First-principles data

At the GFN1-xTB (tight binding) level, Ge7Si6Sn (R3) (-0.8% biaxial strain parallel to (0001)) shows a mean atomic volume of 23 Å³/atom.

At the r2SCAN0 level, PtSe4Zr (P2/m) (+1.12% shear, axes [001] and [010]) shows a calculated electronic band gap of 1.1 eV.

According to AM05, CuAu-ordered InGaSb2 (P-4m2) (+2% uniaxial strain along [110]) has a lowest zone-centre optic mode frequency (negative when imaginary) of 45.73 1/cm.

At the SevenNet-l3i5 (machine-learned potential) level, AlFeLa2O6 (Fm-3m) shows a speed of sound (longitudinal, polycrystalline) of 5.836 km/s, a polycrystalline shear wave velocity of 3.709 km/s and a θD from elastic constants of 536.9 K.